Simulation summary

At the r2SCAN+rVV10 level, a Si atom (in SiH2; bonded to 2 H, and to 3 O of the surface) of reacted SiH2Cl2 (split into SiH2 (on O) and 2 × Cl (on Al)) on clean α-Al2O3(0001) slab (adsorbed at a surface density of 0.73 × 10¹⁴ per cm²) (remark: other products may be lower) shows a Si-H bond length (min) of 1.47 Å, a longest Si-H bond distance of 1.49 Å, a min. Si-O bond length (to surface) of 1.70 Å, a maximum Si–O bond distance to the substrate of 2.00 Å and a height z (z = 0 at the top heavy atom of the adsorbate-free surface) of 1.1 Å.